Computed values

compound	space group	functional	result
Ce₂Br₅	P2₁/m, #11	r2SCAN+U	G-modulus 13.3 GPa; Young's modulus 33.1 GPa; Poisson ratio (ν) 0.24; volumetric mass density 4.91 g/cm^3; inverse volume compressibility 19.7 GPa; universal anisotropy factor A_U 0.76
Ti3GaB4	Pmmm	r²SCAN	DOS at the Fermi level 0.29 per eV per atom
LaNiBi₂	P4/nmm, #129	r2SCAN+rVV10	ε_1 at 633 nm 2.0; imaginary part of the dielectric constant at a wavelength of 633 nm 14
Ti₂Au₈Al	Immm, #71	r²SCAN	L* 77; CIELAB a* 1; CIE 1976 b* coordinate -2; C* (CIELAB color) 2
Mg₃Pt₂Zn	Cmmm, #65	r²SCAN	DOS at the Fermi level 0.30 per eV per atom
LiSrTeI	R3̄m, #166	r2SCAN+rVV10 shifted to the HSE06 gap	ordinary refractive index at 589 nm 2.17; n_c(589 nm) 2.16
LaRhF₆	R3̄, #148	HSE06	calculated bandgap 4.5 eV
Li₄Br₃Cl	Pmn2₁, #31	r²SCAN	VB1–VB2 splitting 0.00 eV
LaPd₇O₁₂	Im3̄, #204	r²SCAN	plasma frequency ω_p 1.62 eV; √⟨v_F²⟩ 1.72 ×10⁵ m/s; ρλ 37.3 ×10⁻¹⁶ Ω m²; spin polarization P of the electric current 93 %
ZrGe2O6	C2/c	GW (G0W0 from r2SCAN)	calculated bandgap 7.1 eV
SrSnV₂O₈	C2/c, #15	r²SCAN	calculated lowest direct energy gap with spin–orbit effects 3.89 eV
K₃Sc₂AlSe₆	C2/m, #12	r2SCAN+rVV10	average volume per atom 25 A^3/atom